Formula; Case; Theory; Remark; Result
Ge(111) with one H on each top Ge atom; etch step (*Ge)3Ge(NH2) + HF(g) → (*Ge)2GeF(NH2) + *GeH (HF breaking the Ge-Ge back bond), surface area of 1.25 nm² per cell; r²SCAN+rVV10; -; "Ge-F separation at the saddle point (bond formed in the reaction) 2.05 Å; Ge-H separation at the saddle point (bond formed in the reaction) 1.75 Å; r(F-H) at the TS, bond broken 1.17 Å; Ge-Ge interatomic distance at the saddle point, a bond the reaction breaks 3.16 Å; lower bound on the barrier's imaginary frequency along the reaction coordinate at the transition state 695 cm^-1"
elementary step BH₂OC(CH₃)(CHC(CH₃)(O))(ads) → acac(ads) + BH₂(ads) on the Ru(10-15) surface; acac: acetylacetonate; RPBE//rev-vdW-DF2; a lower, chelated state may have been missed; activation barrier relative to the adsorbed reactant 0.55 eV